DFT results

r²SCAN predicts that MgSiO3 post-perovskite in Cmcm has a lowest zone-center optical phonon frequency (negative if imaginary) of 206.7 cm-1.
optPBE-vdW gives Cl3 Si1 in #148 (at 2 GPa) (remark: without LO-TO splitting) a top zone-centre optical mode of 609 cm-1.
r²SCAN predicts that tungsten iridium germanide (WIrGe) in #216 has a heat of formation of 0.01 eV atom⁻¹.
HSE gives mercury gallium selenide in #111 (remark: without LO-TO splitting) a top zone-centre optical mode of 268 cm-1.
GGA-PBEsol predicts that barium bismuth chloride (Ba4BiCl5) in #71 (remark: doubtful) has a mean high-frequency relative permittivity of 4.471 and a static refractive index n(0) averaged over directions of 2.114.
MS1 predicts that C1 Si2 Sn1 in #42 (+2.4% biaxial strain in the (001) plane) has a mean atomic volume of 19.4 Å3/atom.
HSE predicts that antifluorite lithium oxide (+1.5% uniaxial strain along [001]) has a lowest zone-center optical phonon frequency (negative if imaginary) of 441.1 cm-1.
GGA-PBEsol gives WRuRhPt in Pmmm a ρ of 17.01 g/cm³, a mean NN distance of 2.687 Å, a lattice parameter a of 3.766 Å, a lattice parameter b of 3.834 Å, a cell parameter along the c axis of 3.940 Å and a mean W-site bond distance (CN = 12) of 2.721 Å.
PET-OMat-S (machine-learned potential) gives the Al-Ru-Ga compound Al2RuGa3 in #166 (remark: doubtful: the cell is unstable against strain in DFT) an elastic constant C11 of 80.72 GPa, an elastic constant C12 of 75.23 GPa, an elastic constant C13 of 94.58 GPa, an elastic constant C33 of 190.1 GPa and an elastic constant C44 of 38.92 GPa.
GGA-PBEsol gives magnesite (magnesium carbonate) (-3% uniaxial strain along [1-100]) a ΔE vs. the undeformed cell of 5.948 meV per atom and a uniaxial stress (tension positive) of -6.597 GPa.
optPBE-vdW gives the Mo-Ru-Co compound Mo6RuCo in #200 a DOS within ~0.2 eV of EF of 1.334 states/eV per atom, a spin polarisation of the electronic states near the Fermi level of -1.74 % and a largest on-site spin moment of 0.928 μ_B.
HSE predicts that Au3Li in P4/mmm (on the lattice of Au3Zn) (remark: without LO-TO splitting) has a top zone-centre optical mode of 362 cm-1.